{"formula": "AgScO2", "sg": "C2/m", "xc": "MACE-MPA-0+D3(BJ) (machine-learned potential)", "volume [Å³ per atom]": 14}
{"formula": "TaMoAs4", "sg": "P2/m", "xc": "HSE", "volume [Å³ per atom]": 17}
{"formula": "BaSr2Fe2PbO9", "sg": "P-3m1", "xc": "SevenNet-l3i5 (machine-learned potential)", "volume [Å³ per atom]": 14}
{"formula": "LaTeSe2O", "sg": "P4/nmm", "xc": "GGA-PBEsol", "volume [Å³ per atom]": 23}
{"formula": "Hf3Zr3CoAl2", "sg": "P-62m", "xc": "r²SCAN", "volume [Å³ per atom]": 20}
{"formula": "HfW3Pd4Si4", "sg": "Pm", "xc": "GGA-PBEsol", "volume [Å³ per atom]": 15}
{"formula": "ZrTaW2C4", "sg": "P21/m", "xc": "SevenNet-0 (machine-learned potential)", "volume [Å³ per atom]": 11}
{"formula": "Ca4ZnCdSi2", "sg": "P4/mmm", "xc": "GGA-PBEsol", "volume [Å³ per atom]": 23}